S₂Sb [C2/m, monoclinic], +1% biaxial strain in the (001) plane by rVV10 -> total energy per atom referenced to zero strain 1.194 meV atom⁻¹, average in-plane stress (σxx + σyy)/2 (tensile > 0) 0.767 GPa
Al₆As₃GaP₄ [R3m, rhombohedral], +1% biaxial strain in the (11-20) plane by PET-OMat-S (machine-learned potential) -> total energy per atom referenced to zero strain 2.041 meV atom⁻¹, average in-plane stress (σxx + σyy)/2 (tensile > 0) 1.517 GPa
CsRb2BiF6 [R3], +1% biaxial strain in the (0001) plane by PBEsol -> total energy per atom referenced to zero strain 0.644 meV atom⁻¹, average in-plane stress (σxx + σyy)/2 (tensile > 0) 0.446 GPa
TeZn, +4.5% shear strain between [001] and [110] by r2SCAN -> total energy per atom referenced to zero strain 6.085 meV atom⁻¹, stress in shear 1.516 GPa
Br₂K [C2/m, monoclinic], +3% biaxial strain in the (100) plane by PBEsol -> total energy per atom referenced to zero strain 2.619 meV atom⁻¹, average in-plane stress (σxx + σyy)/2 (tensile > 0) 0.346 GPa
SeTeZn₂ [Cm, monoclinic], +2.4% biaxial strain in the (001) plane, other dimensions held by Stillinger-Weber (force field) -> total energy per atom referenced to zero strain 11.64 meV atom⁻¹, average in-plane stress (σxx + σyy)/2 (tensile > 0) 2.269 GPa
Al₂Se₄Zn [P-42m, tetragonal], +1.5% uniaxial strain along [110] by PBEsol -> total energy per atom referenced to zero strain 1.306 meV atom⁻¹, σ (uniaxial, tension positive) 1.223 GPa
O₃RuSr [I4/mcm, tetragonal], +0.5% biaxial strain in the (110) plane by PET-OMat-S (machine-learned potential) -> total energy per atom referenced to zero strain 0.632 meV atom⁻¹, average in-plane stress (σxx + σyy)/2 (tensile > 0) 1.626 GPa
Mg₆O₇Zn [I4/mmm, tetragonal], +0.8% biaxial strain in the (110) plane by PBEsol -> total energy per atom referenced to zero strain 1.042 meV atom⁻¹, average in-plane stress (σxx + σyy)/2 (tensile > 0) 2.450 GPa
L12 Rh₃Ta, -2.4% uniaxial strain along [110] by PET-OMAD-S (machine-learned potential) -> total energy per atom referenced to zero strain 11.04 meV atom⁻¹, σ (uniaxial, tension positive) -10.81 GPa
LaFClI [R3m], +1.5% biaxial strain in the (0001) plane by r²SCAN+D3(BJ) -> total energy per atom referenced to zero strain 4.718 meV atom⁻¹, average in-plane stress (σxx + σyy)/2 (tensile > 0) 1.776 GPa
M'-YTaO4 [P2/c], +3% shear strain between [010] and [100] by r2SCAN -> total energy per atom referenced to zero strain 2.557 meV atom⁻¹, stress in shear 2.221 GPa
Cd3Hg2SeTe4 [R3m], -2.4% biaxial strain in the (10-10) plane by SevenNet-0 (machine-learned potential) -> total energy per atom referenced to zero strain 5.794 meV atom⁻¹, average in-plane stress (σxx + σyy)/2 (tensile > 0) -1.066 GPa
Bi₂KMg₄Sb [P4/mmm, tetragonal], +2.4% uniaxial strain along [001] by WC -> total energy per atom referenced to zero strain 1.925 meV atom⁻¹, σ (uniaxial, tension positive) 0.804 GPa
chalcopyrite BeN₂Si [I-42d, tetragonal], +0.75% biaxial strain in the (100) plane by PET-OMat-S (machine-learned potential) -> total energy per atom referenced to zero strain 1.199 meV atom⁻¹, average in-plane stress (σxx + σyy)/2 (tensile > 0) 3.006 GPa
wurtzite BeTe [P63mc], -1.2% biaxial strain in the (0001) plane by SCAN+rVV10 -> total energy per atom referenced to zero strain 3.090 meV atom⁻¹, average in-plane stress (σxx + σyy)/2 (tensile > 0) -1.934 GPa
AlIn₅P₄Sb₂ [P3m1, trigonal], -0.75% uniaxial strain along [1-100] by GAM -> total energy per atom referenced to zero strain 0.242 meV atom⁻¹, σ (uniaxial, tension positive) -0.441 GPa
CaCd₂Te₅Zn₂ [R3m, rhombohedral], -1.5% uniaxial strain along [0001] by r²SCAN+rVV10 -> total energy per atom referenced to zero strain 1.400 meV atom⁻¹, σ (uniaxial, tension positive) -0.884 GPa
Ag₂S₄SnZn [I-42m, tetragonal], -0.5% biaxial strain in the (110) plane by PBEsol -> total energy per atom referenced to zero strain 0.355 meV atom⁻¹, average in-plane stress (σxx + σyy)/2 (tensile > 0) -0.512 GPa
Cd₂HgMgSe₄ [I-42m, tetragonal], -1.2% biaxial strain in the (001) plane by r2SCAN -> total energy per atom referenced to zero strain 1.099 meV atom⁻¹, average in-plane stress (σxx + σyy)/2 (tensile > 0) -0.525 GPa
O₃SrTi [R-3, rhombohedral], +3% biaxial strain in the (10-10) plane by PBEsol -> total energy per atom referenced to zero strain 14.23 meV atom⁻¹, average in-plane stress (σxx + σyy)/2 (tensile > 0) 5.672 GPa
HgS₂Zn [Pmn2₁, orthorhombic], +1.5% biaxial strain in the (001) plane, other dimensions held by r2SCAN -> total energy per atom referenced to zero strain 4.548 meV atom⁻¹, average in-plane stress (σxx + σyy)/2 (tensile > 0) 2.106 GPa
CdI2-type S₂Si, +2.25% uniaxial strain along [11-20], other dimensions held by optB88-vdW -> total energy per atom referenced to zero strain 5.382 meV atom⁻¹, σ (uniaxial, tension positive) 3.924 GPa
Cd₂Hg₃STe₄ [Cm, monoclinic], -2.4% uniaxial strain along [010], other dimensions held by PBEsol -> total energy per atom referenced to zero strain 4.034 meV atom⁻¹, σ (uniaxial, tension positive) -1.688 GPa
In₂O₆TiZn [R3, rhombohedral], -1.5% uniaxial strain along [0001] by r2SCAN -> total energy per atom referenced to zero strain 1.239 meV atom⁻¹, σ (uniaxial, tension positive) -2.342 GPa
AlAs₃Ga₃Sb [R3m, rhombohedral], +1.2% shear strain between [0001] and [1-100] by GFN1-xTB (tight binding) -> total energy per atom referenced to zero strain -0.530 meV atom⁻¹, stress in shear -0.017 GPa
HfS₃SeZr [Pm, monoclinic], -1% uniaxial strain along [001] by r²SCAN+D3(BJ) -> total energy per atom referenced to zero strain 0.960 meV atom⁻¹, σ (uniaxial, tension positive) -1.328 GPa
rhombohedral KNbO3 [R3m], -1% biaxial strain in the (11-20) plane by AM05 -> total energy per atom referenced to zero strain 2.306 meV atom⁻¹, average in-plane stress (σxx + σyy)/2 (tensile > 0) -2.396 GPa
27R-CSi [R3m, rhombohedral], -1.5% uniaxial strain along [1-100] by non-SCC DFTB (tight binding) -> total energy per atom referenced to zero strain 3.419 meV atom⁻¹, σ (uniaxial, tension positive) -7.029 GPa
As₂Ga₃In₂Sb₃ [R3m, rhombohedral], -0.5% biaxial strain in the (10-10) plane by r²SCAN0 -> total energy per atom referenced to zero strain 0.589 meV atom⁻¹, average in-plane stress (σxx + σyy)/2 (tensile > 0) -0.690 GPa
Br₂Sn [C2/m, monoclinic], +1.5% uniaxial strain along [100] by rVV10 -> total energy per atom referenced to zero strain 0.191 meV atom⁻¹, σ (uniaxial, tension positive) 0.133 GPa
alpha-As₂Te₃ [C2/m, monoclinic], +1% biaxial strain in the (001) plane by r²SCAN+D3(BJ) -> total energy per atom referenced to zero strain 1.045 meV atom⁻¹, average in-plane stress (σxx + σyy)/2 (tensile > 0) 0.570 GPa